DFT-r2SCAN run on Ta₆NiAl [Pm3̄, no. 200] finished: Poisson's ratio (Hill average) = 0.305, longitudinal speed of sound in a polycrystal = 4.689 km/s, transverse speed of sound in a polycrystal = 2.485 km/s, elastic Debye temperature = 323.0 K
DFT-PBEsol run on Tl₂SnI₆ [Fm3̄m, no. 225] finished: lowest optical phonon at the zone centre (negative if imaginary) = -37.27 cm⁻¹
PBEsol+DMFT run on PdCo₂PtGe₂ [P3m1, no. 156] finished: largest lasting moment of a d shell in the paramagnet = 0.448 μB, largest instantaneous moment of a d shell = 1.476 μB, mass enhancement of the quasiparticles = 1.594
HISS run on Nb₄W₂RhCu [R3̄m, no. 166] finished: volume = 16.1 Å³ per atom
DFT-HSE06 run on LiPd2In [Fm-3m] finished: volume = 15.7 Å³ per atom
rev-vdW-DF2 run on H2Mn2O3 [P-3m1] (remark: not the ground state) finished: volume = 9.7 Å³ per atom
DFT-r2SCAN run on Ti₂TaNbCo₁₂ [P4/mmm, no. 123], [100] axis strained uniaxially by +0.8% finished: density of states within about 0.4 eV of the Fermi level = 1.011 states/eV per atom, energy relative to the unstrained cell = 0.529 meV/atom, uniaxial stress, positive in tension = 2.031 GPa
DFT (LDA) run on MgPbP₂ [I4̄2d, no. 122] finished: hole mass (harmonic mean over directions) = 0.134 m_e, median energy of the optical transitions = 2.562 eV
MACE-MPA-0 (machine-learned potential) run on Mn₄PAs₃ [Pm, no. 6] finished: volume = 13.7 Å³ per atom
AM05 run on SrCaO₂ [P3̄m1, no. 164] (remark: doubtful: it includes the strain energy of another functional's geometry) finished: energy relative to the P-3m1 order with 25% unlike pairs = 0.619 meV/atom
PBEsol+D3 run on Cd₂LuSbO₆ [C2/m, no. 12] finished: volume = 12.5 Å³ per atom
DFT-PBEsol run on Sc₃As₂Se [P3̄m1, no. 164], [112̄0] axis strained uniaxially by +1% finished: reflectance at 589 nm = 35.85 %, refractive index at 589 nm = 3.286, extinction coefficient at 589 nm = 1.456, refractive index at 193 nm = 1.834, extinction coefficient at 193 nm = 2.023